DFT results

formula, symmetry, system, method, remark, surface energy per unit area [J/m^2], lab value
Nb, -, "(110) surface plane, film 9.3 angstroms in thickness", PBEsol, doubtful: it includes the strain energy of another functional's geometry, 2.41, "Nb (Im-3m): mean surface energy = 2.1 J/m² (high temperature, printed temperature unit doubtful)"
HfTa2Si6 (hafnium tantalum silicide), C222, "(001) surface plane, film 13.3 angstroms in thickness", r2SCAN, -, 2.50, -
Li2TaSbO6, R-3, "(11-20) surface, 5.2 Å film", r2SCAN, -, 1.18, -
PbSb2O6-type SrSb2O6, P-31m, "(10-11) surface, 10.5 Å film", MACE-MPA-0 (machine-learned potential), -, 0.89, -